{"formula": "LiMgCl₂Br (001) surface", "sg": "#11", "case": "9.0-Å-thick slab", "xc": "r²SCAN+rVV10", "surface energy per unit area [J/m^2]": 0.36}
{"formula": "TiRhPtAu", "sg": "I-4m2", "case": "(100) surface, 7.9 Å film", "xc": "DFT-r2SCAN", "surface energy per unit area [J/m^2]": 2.15}
{"formula": "ZrW₄Mo₅ (101) surface", "sg": "#123", "case": "9.3-Å-thick slab", "xc": "DFT-PBEsol", "surface energy per unit area [J/m^2]": 3.56}
{"formula": "Nb₂Au (100) surface", "sg": "#129", "case": "6.7-Å-thick slab", "xc": "DFT-HSE06", "remark": "doubtful: it includes the strain energy of another functional's geometry", "surface energy per unit area [J/m^2]": 2.30}